First-principles data

Compound & Symmetry & Method & V/N [Å^3/atom] \\
\hline
S1 Se1 Te4 Zn6 & Cm, No. 8 & r²SCAN & 27 \\
ScGa$_2$AlN$_4$ & Pm & PET-OMat-S (machine-learned potential) & 12 \\
Pb$_2$CdSeO$_6$ & Fm$\bar{3}$m & rev-vdW-DF2 & 13 \\
Nb$_{16}$AgAu & C2/m & r²SCAN & 18 \\